Q: What does r2SCAN give for intermetallic WMo₃ (R3̄m)?
A: The unscreened plasma energy of free electrons is 8.17 eV, the lowest plasmon is 10.97 eV, the sunlight absorbed by an opaque piece is 35 %, the daylight through a 10 nm film is 14 %, the width of hyperbolic range is 0.00 eV and the mean interband ε2 from 800 to 2500 nm is 19.

Task: estimate the r2SCAN result for intermetallic Ti₆Pd₅Al (Immm) (remark: metallic, and in good metals electrons carry most of the heat).
Answer: bulk over shear modulus 2.99, longitudinal sound speed 5.44 km/s, transverse sound speed 2.61 km/s, mean sound speed 2.94 km/s, Debye temperature 351 K and minimum lattice thermal conductivity 0.95 W/(m K)